Computed values

InGaZnO4 with an amorphous structure, O atom (bonded to 2 In, 1 Ga and 1 Zn; 3.35 Å from the defect) at an O vacancy (charge +2; the missing O was bonded to 1 In, 1 Ga and 1 Zn; nearest metals Ga at 2.3 Å, In at 2.5 Å, Zn at 2.7 Å, Ga at 2.7 Å and Ga at 3.2 Å)
functional: r²SCAN
remark: not checked against measurements; a learned potential made the glass; without the cell's charged background, about 0.2 eV higher per unit of positive charge; with the core hole its sign may differ
initial-state O 1s binding-energy shift (relative to its element's mean in the defect-free film): 0.09 eV
initial-state O 1s binding-energy shift (relative to the same atom without the defect): 0.18 eV